Computed values

Task: estimate the DFT (LDA) result for Sr2InNbO6 (Fm-3m).
Answer: formation energy per atom -3.0 eV atom⁻¹